Simulation summary

GeS2 glass, reaction Ge-S + NH3 → Ge-NH2 + H-S of one molecule with one Ge-S bond, reacted state of a reactive Ge–S bond of 2.42 Å, one chosen for a low product, attacked Ge bound to 2 S, leaving S bound to 2 Ge, angle 89° to the bond; r2SCAN+rVV10 (remark: a learned potential made the glass; other bonds change too; the search may have missed a lower form); net Bader charge of the germanium atom under attack: 0.98 e; net atomic charge of the leaving S from Bader analysis: -0.32 e; Bader charge q of the N from the incoming molecule: -1.35 e; AIM charge on the hydrogen atom being transferred: -0.01 e
GeSe glass, reaction Ge-Ge + H2 → Ge-H + H-Ge of one molecule with one Ge-Ge bond, products, typical 2.72 Å Ge–Ge bond, attacked Ge bonded to 2 Se and 1 Ge, the Ge that leaves bonded to 2 Se and 2 Ge at 114°, 115° and 127° to the bond; r2SCAN+rVV10 (remark: a learned potential made the glass); net Bader charge of the germanium atom under attack: 0.74 e; net atomic charge of the leaving Ge from Bader analysis: 0.79 e; QTAIM charge of the molecule's attacking H atom: -0.37 e; AIM charge on the hydrogen atom being transferred: -0.31 e
GeSe2 glass, reaction Ge-Se + NH3 → Ge-NH2 + H-Se of one molecule with one Ge-Se bond, one 2.38 Å bond taken as typical, in a 80° Ge–Se–Ge linkage with 4 Se on the attacked Ge and 2 Ge on the leaving-group Se, on reaching the transition state; r2SCAN+rVV10 (remark: a learned potential made the glass; a higher saddle may lie on the way); net Bader charge of the germanium atom under attack: 1.31 e; net atomic charge of the leaving Se from Bader analysis: -0.17 e; Bader charge q of the N from the incoming molecule: -1.33 e; AIM charge on the hydrogen atom being transferred: -0.03 e